one C atom on free-standing graphene with a single C vacancy
functional: HSE06-D3(BJ) on r2SCAN+rVV10 geometries
remark: barely checked against measurements
energy relative to an adatom on the pristine sheet, at its deepest site: -15.10 eV

one Sn atom on free-standing monolayer 1H-WSe2 with a vacancy of one W and three of its Se neighbours (cut from the upper face)
functional: RPBE on r2SCAN+rVV10 geometries
remark: the same calculation in r2SCAN+rVV10 missed its lab check
energy at the most stable site relative to an adatom on the pristine sheet: -1.96 eV

single Na adatom on freestanding graphene with one C vacancy, lattice expanded 2% in both in-plane directions
functional: rev-vdW-DF2 on r2SCAN+rVV10 geometries
remark: the same calculation in r2SCAN+rVV10 missed its lab check; the saddle is unconfirmed
transition-state energy of through-layer migration, adatom on the pristine layer as reference: 3.80 eV

one Pt adatom on free-standing monolayer 1H-MoS₂ with two S vacancies, one per face at the closest possible separation, under 6% biaxial tensile strain
functional: rev-vdW-DF2 on r2SCAN+rVV10 geometries
remark: the same calculation in r2SCAN+rVV10 missed its lab check
energy at the most stable site relative to an adatom on the pristine sheet: -3.25 eV
transition-state energy of through-layer migration, adatom on the pristine layer as reference: -3.20 eV